First-principles data

## Pd3Au3Sn2 in R-3m
AM05 results
density of states within about 0.2 eV of the Fermi level: 0.374 states/eV per atom

## Ni₅PtFeMn in P4/mmm, #123, ε_biax = -2% in the (100) plane
optB88-vdW results
density of states within about 0.2 eV of the Fermi level: 0.799 states/eV per atom
spin polarisation near the Fermi level: -30.75 %
largest spin moment on one atom: 3.120 μB

## D022 tantalum trialuminide
GGA-PBE results
density of states within about 0.2 eV of the Fermi level: 0.155 states/eV per atom
mean Fermi velocity: 3.441 10⁵ m/s

## AuGa3 in Amm2, +4.5% shear strain between [010] and [100]
r²SCAN results
density of states within about 0.2 eV of the Fermi level: 0.342 states/eV per atom
mean Fermi velocity: 10.75 10⁵ m/s

## ordered PtGe₀.₅Si₀.₅ in P2₁/m, #11, shear strain of +1.12% between the [010] and [001] directions
LDA results
density of states within about 0.2 eV of the Fermi level: 0.266 states/eV per atom

## NiCo₅Nb₂Ti₂ in P4/mmm, #123
GGA-PBEsol results
density of states within about 0.2 eV of the Fermi level: 1.113 states/eV per atom
spin polarisation near the Fermi level: 7.51 %
largest spin moment on one atom: 1.077 μB

## Mo₄N₃ in I4/mmm, #139
GGA-PBEsol results
density of states within about 0.2 eV of the Fermi level: 0.880 states/eV per atom

## Pt2PdSi in Pmc21
GGA-PBE results
remark: doubtful: the cell's symmetry or starting geometry may have kept it from a lower structure
density of states within about 0.2 eV of the Fermi level: 0.414 states/eV per atom

## Cu2TeBr2 in Pmmm
PBEsol+D3 results
density of states within about 0.2 eV of the Fermi level: 0.749 states/eV per atom

## cubic Laves phase SrPd2 in Fd-3m
LDA results
density of states within about 0.2 eV of the Fermi level: 0.476 states/eV per atom

## Hf4N3 in I4/mmm
PW91 results
density of states within about 0.2 eV of the Fermi level: 0.425 states/eV per atom

## Pb₂CGe in P3m1, #156
LDA results
density of states within about 0.2 eV of the Fermi level: 0.440 states/eV per atom